Formula	Space group	Case	Method	d_min(S-Ta) [Å]	d_min(S-N) [Å]	S offset from the closest perfect-lattice N position (a vacancy) [Å]
TaN	P-62m	S_i, most stable configuration, S on the site of a displaced N atom, 5 Ta and 6 N neighboring S, host N left off lattice positions	DFT (r2SCAN)	2.26	2.33	0.13